Relaxed structures from a DFT study of Fe on C's site in SiC (P63mc); 4H polytype, quasi-cubic (k) C site, Fe relaxed off the site, like an interstitial beside a vacancy

They can include metastable forms, forms that only their symmetry keeps from distorting, and reference structures, such as a clean host or a free molecule. Many lattices were held, and may come from another functional.

A supercell with the defect (35 C, 1 Fe and 36 Si atoms, charge +1, net moment 1 μB), relaxed in r2SCAN:
72
Lattice="9.228 0 0 4.614 7.9917 0 0 0 10.0714" pbc="T T T"
Si 4.603 2.665 0.006
Si 6.144 5.339 0.004
Fe 0.923 0.432 1.451
C 3.092 0 1.896
C 6.203 0.019 1.864
C 1.556 2.658 1.882
C 4.61 2.66 1.891
C 7.67 2.683 1.889
C 6.169 5.295 1.899
C 9.246 5.329 1.883
C 3.122 5.355 1.868
Si 12.445 7.18 2.446
Si 6.149 1.786 2.519
Si 4.626 4.429 2.525
Si 7.711 4.438 2.526
Si 10.791 4.464 2.517
Si 9.275 7.101 2.517
Si 3.096 1.781 2.552
Si 9.174 1.896 2.622
Si 6.298 6.95 2.717
C 3.077 1.768 4.431
C 6.157 1.782 4.408
C 4.628 4.435 4.415
C 7.705 4.441 4.413
C 10.783 4.447 4.402
C 9.251 7.104 4.402
C 12.353 7.125 4.365
C 9.225 1.804 4.467
C 6.196 7.065 4.526
Si 0.021 0.007 5.039
Si 6.175 0.001 5.002
Si 4.62 2.661 5.044
Si 3.094 5.339 5.006
Si 9.243 5.329 5.034
Si 1.551 2.677 5.053
Si 7.678 2.679 5.055
Si 6.168 5.288 5.082
Si 7.727 7.99 5.072
C 4.612 2.662 6.929
C 7.675 2.679 6.924
C 10.763 2.662 6.936
C 6.155 5.307 6.945
C 9.226 5.325 6.919
C 12.295 5.325 6.893
C 7.691 7.989 6.948
C 10.753 7.983 6.886
C 13.831 7.991 6.923
Si 1.532 0.885 7.546
Si 7.648 0.901 7.489
Si 3.075 3.552 7.548
Si 4.605 6.19 7.508
Si 10.763 6.215 7.536
Si 4.613 0.888 7.551
Si 6.141 3.546 7.579
Si 9.22 3.552 7.552
Si 7.69 6.206 7.558
C 4.595 0.892 9.446
C 7.591 0.921 9.358
C 3.068 3.549 9.441
C 9.214 3.549 9.446
C 4.589 6.179 9.393
C 7.685 6.206 9.45
C 10.758 6.215 9.435
C 1.519 0.883 9.458
C 6.139 3.559 9.468
Si 13.688 7.971 9.782
Si 6.122 0 10.052
Si 7.679 2.667 10.07
Si 10.753 2.686 10.054
Si 9.227 5.324 10.066
Si 12.291 5.318 10.055
Si 7.703 7.968 10.053

A supercell with the defect (127 C, 1 Fe and 128 Si atoms, charge +1, net moment 1 μB), relaxed in r2SCAN:
256
Lattice="12.304 0 0 6.152 10.6556 0 0 0 20.1428" pbc="T T T"
Si 4.603 2.664 0.003
Si 6.143 5.327 -0.001
Si 9.218 5.33 -0.001
Si 12.295 5.331 -0.001
Si 7.683 7.998 0.003
Si 10.765 7.984 0.001
Si 12.294 10.652 -0.001
Fe 0.925 0.43 1.467
C 6.167 0.001 1.888
C 9.283 0.025 1.864
C 1.543 2.644 1.882
C 4.612 2.661 1.893
C 7.682 2.665 1.885
C 10.732 2.703 1.89
C 3.084 5.335 1.887
C 6.152 5.322 1.888
C 9.229 5.323 1.888
C 12.308 5.33 1.89
C 7.718 7.94 1.904
C 4.666 8.025 1.869
C 10.776 7.987 1.892
C 13.863 8 1.881
C 9.225 10.653 1.895
Si 6.156 1.778 2.524
Si 9.22 1.794 2.52
Si 4.619 4.439 2.524
Si 7.691 4.438 2.523
Si 10.759 4.463 2.527
Si 13.845 4.451 2.526
Si 6.167 7.088 2.528
Si 9.256 7.072 2.532
Si 12.327 7.11 2.523
Si 15.408 7.132 2.517
Si 10.79 9.757 2.532
Si 13.885 9.773 2.516
Si 17.064 9.849 2.451
Si 3.094 1.782 2.554
Si 12.23 1.9 2.619
Si 7.835 9.594 2.725
C 3.081 1.77 4.433
C 6.161 1.778 4.415
C 9.238 1.787 4.413
C 4.624 4.44 4.415
C 7.7 4.441 4.416
C 10.777 4.447 4.419
C 13.857 4.447 4.414
C 6.174 7.101 4.421
C 9.248 7.097 4.425
C 12.325 7.11 4.414
C 15.406 7.118 4.406
C 10.791 9.768 4.42
C 13.874 9.775 4.406
C 16.975 9.794 4.375
C 12.303 1.806 4.468
C 7.741 9.727 4.535
Si 6.179 0.003 5.04
Si 9.261 0.009 5.022
Si 4.626 2.666 5.049
Si 7.696 2.666 5.043
Si 3.093 5.338 5.038
Si 6.161 5.323 5.045
Si 12.316 5.334 5.044
Si 4.641 8.008 5.024
Si 10.786 7.989 5.048
Si 13.864 7.999 5.037
Si 0.027 0.009 5.06
Si 3.118 -0.001 5.086
Si 1.553 2.679 5.061
Si 10.757 2.681 5.072
Si 9.237 5.323 5.051
Si 7.712 7.95 5.101
C 0.016 0.004 6.938
C 6.167 0 6.925
C 9.248 0.001 6.913
C 1.549 2.669 6.938
C 4.623 2.664 6.93
C 7.698 2.665 6.928
C 10.768 2.67 6.944
C 3.086 5.333 6.922
C 6.16 5.326 6.929
C 9.235 5.325 6.934
C 12.313 5.33 6.927
C 4.628 8.001 6.914
C 10.777 7.991 6.93
C 13.855 7.995 6.921
C 3.097 0.002 6.953
C 7.702 7.974 6.963
Si 1.551 0.892 7.571
Si 4.632 0.89 7.57
Si 7.704 0.887 7.553
Si 10.776 0.889 7.564
Si 3.086 3.557 7.563
Si 6.158 3.55 7.562
Si 9.23 3.552 7.57
Si 12.31 3.556 7.566
Si 4.622 6.22 7.553
Si 7.696 6.203 7.579
Si 10.773 6.214 7.563
Si 13.851 6.218 7.556
Si 6.161 8.879 7.567
Si 9.241 8.875 7.574
Si 12.316 8.88 7.558
Si 15.392 8.882 7.551
C 7.694 0.885 9.446
C 4.616 6.216 9.446
C 13.844 6.215 9.447
C 12.307 8.878 9.449
C 15.383 8.879 9.444
C 1.542 0.888 9.457
C 4.62 0.888 9.457
C 10.769 0.886 9.452
C 6.153 3.549 9.452
C 9.227 3.55 9.457
C 3.079 3.552 9.452
C 12.306 3.551 9.454
C 7.691 6.208 9.462
C 10.767 6.213 9.453
C 6.154 8.878 9.455
C 9.232 8.877 9.46
Si 0.003 0 10.076
Si 3.081 0 10.078
Si 1.541 2.665 10.076
Si 4.617 2.664 10.078
Si 7.69 2.662 10.074
Si 10.767 2.663 10.075
Si 3.078 5.329 10.072
Si 6.151 5.325 10.077
Si 9.23 5.325 10.079
Si 12.307 5.328 10.074
Si 4.615 7.991 10.072
Si 7.692 7.989 10.077
Si 10.771 7.99 10.076
Si 13.845 7.991 10.069
Si 12.309 10.654 10.074
Si 15.383 10.654 10.071
C 3.074 0 11.963
C 6.149 -0.001 11.959
C 12.302 -0.001 11.96
C 1.537 2.664 11.962
C 4.611 2.663 11.963
C 7.686 2.663 11.96
C 10.764 2.664 11.96
C 6.148 5.326 11.962
C 9.226 5.327 11.962
C 12.303 5.328 11.96
C 15.378 5.326 11.959
C 7.688 7.99 11.962
C 10.765 7.991 11.961
C 13.84 7.99 11.955
C 16.915 7.99 11.958
C 15.376 10.654 11.957
Si 3.074 1.776 12.591
Si 6.149 1.775 12.59
Si 9.224 1.776 12.584
Si 12.302 1.777 12.586
Si 4.611 4.44 12.591
Si 7.687 4.439 12.589
Si 10.765 4.442 12.586
Si 13.84 4.44 12.589
Si 6.149 7.102 12.587
Si 9.228 7.103 12.588
Si 12.303 7.103 12.588
Si 15.376 7.102 12.585
Si 7.688 9.767 12.587
Si 10.764 9.767 12.589
Si 13.837 9.765 12.583
Si 16.914 9.766 12.582
C 3.07 1.776 14.486
C 6.146 1.776 14.484
C 9.22 1.777 14.476
C 12.297 1.778 14.479
C 4.608 4.44 14.485
C 7.685 4.441 14.483
C 10.761 4.446 14.477
C 13.836 4.439 14.485
C 6.146 7.103 14.48
C 9.225 7.104 14.48
C 12.298 7.104 14.482
C 15.37 7.101 14.477
C 7.683 9.768 14.481
C 10.758 9.768 14.485
C 13.829 9.764 14.474
C 16.908 9.766 14.475
Si 3.067 -0.001 15.103
Si 12.293 -0.001 15.087
Si 4.607 2.663 15.105
Si 7.682 2.664 15.102
Si 10.756 2.671 15.087
Si 13.834 2.662 15.102
Si 6.146 5.327 15.103
Si 9.221 5.329 15.102
Si 12.297 5.328 15.102
Si 15.372 5.326 15.103
Si 7.686 7.988 15.093
Si 10.76 7.99 15.103
Si 13.833 7.99 15.1
Si 16.906 7.987 15.089
Si 12.294 10.654 15.101
Si 15.362 10.651 15.083
C 4.602 2.662 16.995
C 7.678 2.664 16.992
C 10.75 2.678 16.971
C 13.828 2.659 16.999
C 6.142 5.326 16.994
C 9.217 5.33 16.994
C 12.293 5.327 16.993
C 15.368 5.323 16.993
C 7.684 7.986 16.981
C 10.756 7.989 16.993
C 13.829 7.988 16.99
C 16.898 7.982 16.975
C 15.348 10.648 16.964
C 9.211 10.652 17
C 12.286 10.653 16.992
C 18.431 10.653 16.983
Si 1.518 0.883 17.606
Si 4.6 0.887 17.621
Si 7.668 0.887 17.613
Si 10.712 0.903 17.552
Si 3.066 3.549 17.621
Si 6.14 3.55 17.623
Si 9.212 3.555 17.618
Si 12.287 3.552 17.615
Si 4.601 6.209 17.617
Si 7.678 6.213 17.623
Si 10.755 6.214 17.622
Si 13.831 6.213 17.621
Si 6.135 8.854 17.572
Si 9.217 8.872 17.617
Si 12.292 8.877 17.621
Si 15.365 8.877 17.608
C 10.666 0.923 19.425
C 1.518 0.885 19.525
C 4.6 0.887 19.521
C 7.661 0.889 19.511
C 3.066 3.55 19.518
C 6.138 3.551 19.519
C 9.212 3.557 19.516
C 12.285 3.551 19.515
C 4.602 6.209 19.514
C 7.677 6.222 19.523
C 10.756 6.212 19.52
C 13.832 6.213 19.518
C 6.129 8.845 19.464
C 9.22 8.868 19.517
C 12.294 8.877 19.519
C 15.37 8.88 19.507
Si 18.303 10.641 19.865
Si 9.193 0.004 20.119
Si 7.677 2.665 20.139
Si 10.749 2.672 20.137
Si 13.824 2.687 20.124
Si 15.372 5.328 20.14
Si 13.837 7.991 20.136
Si 16.905 7.981 20.126
Si 9.24 10.631 20.121

A supercell with the defect (35 C, 1 Fe and 36 Si atoms, charge +1, net moment 1 μB), relaxed in HSE06 with r2SCAN's correction to the forces for the k-mesh:
72
Lattice="9.2062 0 0 4.6031 7.9728 0 0 0 10.0483" pbc="T T T"
Si 4.586 2.657 0.011
Si 7.655 2.66 0.002
Si 6.124 5.326 0.009
Si 9.201 5.309 -0.001
Fe 0.91 0.415 1.448
C 6.191 0.018 1.865
C 1.548 2.652 1.885
C 4.597 2.653 1.892
C 7.652 2.674 1.889
C 3.116 5.345 1.869
C 6.154 5.284 1.9
C 9.224 5.317 1.882
C 7.682 7.97 1.898
Si 12.431 7.171 2.437
Si 6.136 1.783 2.517
Si 4.617 4.42 2.524
Si 7.695 4.429 2.523
Si 10.769 4.457 2.515
Si 9.255 7.087 2.514
Si 3.088 1.777 2.551
Si 9.156 1.896 2.624
Si 6.287 6.934 2.725
C 3.075 1.77 4.427
C 6.148 1.784 4.401
C 4.623 4.431 4.409
C 7.693 4.437 4.405
C 10.764 4.443 4.396
C 9.235 7.093 4.395
C 12.332 7.116 4.355
C 9.21 1.805 4.463
C 6.188 7.054 4.529
Si 0.023 0.01 5.034
Si 6.164 0.004 4.991
Si 1.551 2.675 5.047
Si 4.611 2.659 5.037
Si 7.662 2.677 5.047
Si 3.089 5.332 4.997
Si 9.224 5.321 5.026
Si 3.11 0.002 5.067
Si 6.156 5.277 5.077
C 4.6 2.656 6.918
C 7.656 2.675 6.911
C 10.736 2.655 6.926
C 6.141 5.293 6.935
C 9.204 5.313 6.907
C 12.265 5.312 6.88
C 7.673 7.97 6.939
C 10.725 7.963 6.872
C 13.796 7.971 6.915
Si 1.524 0.88 7.535
Si 4.599 0.884 7.54
Si 7.624 0.898 7.473
Si 3.063 3.542 7.535
Si 9.195 3.542 7.539
Si 4.59 6.171 7.495
Si 7.669 6.189 7.546
Si 10.735 6.198 7.522
Si 6.123 3.535 7.567
C 7.558 0.918 9.337
C 1.502 0.872 9.442
C 4.574 0.885 9.43
C 3.051 3.534 9.424
C 9.184 3.535 9.428
C 4.57 6.158 9.375
C 7.659 6.186 9.433
C 10.725 6.196 9.417
C 6.115 3.546 9.453
Si 13.643 7.95 9.751
Si 10.721 2.675 10.038
Si 12.257 5.303 10.037
Si 7.677 7.947 10.036
Si 10.704 7.971 10.034

A supercell with the defect (35 C, 1 Fe and 36 Si atoms, charge +1, net moment 1 μB), relaxed in PBEsol with r2SCAN's correction to the forces for the k-mesh:
72
Lattice="9.2371 0 0 4.6185 7.9995 0 0 0 10.0796" pbc="T T T"
Si 4.602 2.664 0.009
Si 7.684 2.662 0.004
Si 6.143 5.34 0.008
Fe 0.986 0.495 1.453
C 6.212 0.017 1.872
C 1.555 2.659 1.885
C 4.61 2.659 1.896
C 7.67 2.687 1.895
C 6.17 5.295 1.901
C 9.252 5.334 1.888
C 3.122 5.362 1.875
C 7.712 7.996 1.9
Si 6.154 1.789 2.526
Si 4.629 4.432 2.531
Si 7.717 4.446 2.534
Si 10.799 4.468 2.522
Si 9.284 7.109 2.525
Si 12.461 7.19 2.451
Si 3.097 1.784 2.562
Si 9.178 1.906 2.63
Si 6.302 6.959 2.708
C 3.083 1.776 4.441
C 6.166 1.79 4.416
C 4.636 4.444 4.422
C 7.716 4.453 4.421
C 10.798 4.457 4.409
C 9.264 7.118 4.41
C 12.371 7.14 4.369
C 9.237 1.813 4.477
C 6.2 7.08 4.527
Si 0.022 0.012 5.048
Si 6.183 0.005 5.01
Si 3.098 5.349 5.012
Si 9.252 5.338 5.042
Si 3.114 0.001 5.078
Si 1.553 2.685 5.062
Si 4.624 2.667 5.053
Si 7.684 2.687 5.066
Si 6.173 5.297 5.089
C 4.615 2.663 6.939
C 7.681 2.68 6.938
C 10.771 2.664 6.947
C 9.233 5.329 6.928
C 12.305 5.33 6.902
C 10.763 7.989 6.897
C 13.843 7.997 6.934
C 6.158 5.311 6.955
C 7.694 7.995 6.958
Si 7.656 0.896 7.506
Si 4.605 6.196 7.52
Si 10.77 6.217 7.546
Si 1.526 0.883 7.56
Si 4.613 0.885 7.561
Si 6.142 3.545 7.591
Si 3.074 3.553 7.557
Si 9.224 3.553 7.563
Si 7.693 6.208 7.568
C 7.598 0.91 9.38
C 4.586 6.177 9.407
C 10.76 6.214 9.447
C 1.515 0.878 9.471
C 4.592 0.886 9.457
C 3.064 3.546 9.451
C 9.213 3.546 9.458
C 6.138 3.554 9.482
C 7.683 6.202 9.46
Si 13.712 7.972 9.823
Si 10.757 2.688 10.063
Si 9.229 5.326 10.078
Si 12.297 5.32 10.068
Si 7.706 7.97 10.062
Si 10.743 7.994 10.066
